Computed values

Formula & Case & Theory & Nearest-neighbor Cu–O distance [Å] & Spring constant for stretching between copper and the closest oxygen atom [eV/Å²] & Cu–O distance (2nd to 3rd nearest O atoms) [Å] & Cu–O stretching force constant for the 2nd to 3rd nearest O atoms [eV/Å²] & Separation between copper and its 4th closest neighboring oxygen atom [Å] & Bond-stretching force constant k between Cu and its 4th closest O atom [eV/Å²] \\
\hline
monoclinic gallium sesquioxide & Cu incorporated on the Ga sublattice (Cu$_\text{Ga}$), charge-neutral, spin S = 2/2, on the Ga(oct) sublattice & GGA-PBEsol & 1.95 & 6.0 & 1.99 & 4.5 & 2.00 & 4.1 \\